FeP$_{6}$Rh (C2/m, monoclinic) by r2SCAN meta-GGA => ρ 4.65 g cm⁻³